{"compound": "Ta5Ge3", "space_group": "I4/mcm", "method": "revPBE", "density of electronic states g(E) within roughly 0.4 eV on either side of the Fermi level [states/eV per atom]": 0.377}